Calculated properties

Ba2GaBi5 (space group I4mm), Al substituting for Ga, 1 in 4 | PET-OMAD-S (machine-learned potential) | substitutional energy: 0.4 eV
orthorhombic Sn2CuNi (space group No. 51), lithium incorporated on the nickel sublattice (Li_Ni), on 1 of 8 sublattice sites | GAM (remark: doubtful: it includes the strain energy of another functional's geometry) | substitutional energy: 0.2 eV
monoclinic Pt3Si (space group No. 12), arsenic incorporated on the silicon sublattice (As_Si), on 1 of 8 sublattice sites | HSE | substitutional energy: 1.8 eV
tetragonal AlRh6V (space group No. 123), gold incorporated on the rhodium sublattice (Au_Rh) (site 2 of 2), on 1 of 24 sublattice sites | MS1 (remark: doubtful: it includes the strain energy of another functional's geometry) | substitutional energy: 0.3 eV
ScZr5N6 (space group C2/m), O substituting for N (site 1 of 2), 1 in 18 | HSE | substitutional energy: -1.4 eV
hexagonal AuLaSb (space group No. 194), bismuth incorporated on the antimony sublattice (Bi_Sb), on 1 of 12 sublattice sites | vdW-DF2 (remark: doubtful: it includes the strain energy of another functional's geometry) | substitutional energy: 0.4 eV
Pb3O4 (space group Pbam), Se substituting for O (4-fold site), 1 in 16 | MACE-MPA-0 (machine-learned potential) | substitutional energy: 2.2 eV
AgCuAl3 (space group P-3m1), Pd substituting for Ag, 1 in 8 | GGA-PBEsol | substitutional energy: -2.2 eV
monoclinic Zn3CdS2Se2 (space group No. 8), gold incorporated on the cadmium sublattice (Au_Cd), on 1 of 4 sublattice sites | GAM (remark: doubtful: it includes the strain energy of another functional's geometry) | substitutional energy: 2.2 eV
monoclinic RuOsP4 (space group No. 10), cobalt incorporated on the ruthenium sublattice (Co_Ru), on 1 of 8 sublattice sites | PET-OMat-S (machine-learned potential) | substitutional energy: 0.5 eV
monoclinic PtSTe (space group No. 6), chlorine incorporated on the sulfur sublattice (Cl_S) (site 3 of 4), on 1 of 16 sublattice sites | PET-OMat-S (machine-learned potential) (remark: doubtful: it includes the strain energy of another functional's geometry) | substitutional energy: -0.3 eV
orthorhombic GaInSc2N4 (space group No. 47), carbon incorporated on the nitrogen sublattice (C_N) (next to 2 Ga and 4 Sc), on 1 of 16 sublattice sites | rMS-RPBEl (remark: doubtful: it includes the strain energy of another functional's geometry) | substitutional energy: 3.5 eV
trigonal InKBr3 (space group No. 147), gallium incorporated on the indium sublattice (Ga_In) (site 2 of 2), on 1 of 8 sublattice sites | GGA-PBEsol | substitutional energy: 0.0 eV
monoclinic Sn2Au3Sb2 (space group No. 12), silver incorporated on the gold sublattice (Ag_Au) (7-fold site), on 1 of 12 sublattice sites | LDA (remark: doubtful: it includes the strain energy of another functional's geometry) | substitutional energy: 0.5 eV
MnFe2ZnN (space group P4/mmm), Co substituting for Fe, 1 in 12 | SevenNet-l3i5 (machine-learned potential) | substitutional energy: -0.2 eV
orthorhombic ZnGePAs (space group No. 24), tin incorporated on the germanium sublattice (Sn_Ge), on 1 of 8 sublattice sites | r2SCAN+D3(BJ) | substitutional energy: 0.1 eV
tetragonal CrCu2Se4 (space group No. 111), gallium incorporated on the chromium sublattice (Ga_Cr), on 1 of 4 sublattice sites | PET-OMat-S (machine-learned potential) (remark: doubtful: it includes the strain energy of another functional's geometry) | substitutional energy: 1.5 eV
gamma'-molybdenum monocarbide, vanadium incorporated on the molybdenum sublattice (site 1 of 2), on 1 of 16 sublattice sites | r²SCAN | substitutional energy: 0.1 eV
In6GaP4As3 (space group Cm), Ge substituting for As (next to 4 In), 1 in 9 | r²SCAN | substitutional energy: 1.5 eV
trigonal AlCo2Si2 (space group No. 164), gold incorporated on the aluminum sublattice (Au_Al), on 1 of 6 sublattice sites | LDA (remark: doubtful: it includes the strain energy of another functional's geometry) | substitutional energy: 2.4 eV
rhombohedral Y2AsSb (space group No. 166), hafnium incorporated on the yttrium sublattice (Hf_Y), on 1 of 14 sublattice sites | HSE (remark: doubtful: it includes the strain energy of another functional's geometry) | substitutional energy: 1.5 eV
GeSi6C (space group Amm2), Bi substituting for Ge, 1 in 4 | GGA-PBEsol | substitutional energy: 1.6 eV
monoclinic Zn2Cd3Se2Te3 (space group No. 8), mercury incorporated on the cadmium sublattice (Hg_Cd) (next to 4 Se), on 1 of 9 sublattice sites | HSE (remark: doubtful: it includes the strain energy of another functional's geometry) | substitutional energy: 0.9 eV
rhombohedral InScS2 (space group No. 166), zinc incorporated on the indium sublattice (Zn_In), on 1 of 7 sublattice sites | HSE (remark: doubtful: it includes the strain energy of another functional's geometry) | substitutional energy: 1.4 eV